Simulation summary

r2SCAN+rVV10 predicts that BaCdAsF (P4/nmm) has an electron mass in the lightest direction of 0.19 mₑ, an electron mass in the heaviest direction of 1.51 mₑ, an electrons' distance to the next band at their edge of 0.40 eV, an electrons' least distance to the next band, among the states near their edge of 0.38 eV, a distance from the electrons' edge to the other spin's of 0.00 eV and a hole mass in the lightest direction of 0.36 mₑ.

r2SCAN gives MgHgSn2P4 (I-4) an electron mass in the lightest direction of 0.10 mₑ, an electron mass in the heaviest direction of 0.11 mₑ, an electrons' distance to the next band at their edge of 1.04 eV, an electrons' least distance to the next band, among the states near their edge of 0.96 eV, a distance from the electrons' edge to the other spin's of 0.00 eV and a hole mass in the lightest direction of 0.53 mₑ.